Task: estimate the hybrid DFT (HSE06) result for an O vacancy near the interface of monoclinic ZrO2(001) on amorphous SiO2 (0.6 Å from interface 1 in a-SiO2, coordinated by 1 Si and 1 Zr) (remark: one site in one model; one charge is only metastable; this method missed its lab check; includes rebonding).
Answer: unrelaxed (vertical) level for charge -2→-1, measured up from the VBM of monoclinic ZrO2 4.60 eV, relaxation energy after the vertical transition from charge -2 to -1 1.02 eV and configuration coordinate displacement ΔQ for the -1/-2 transition 3.7 amu^½ Å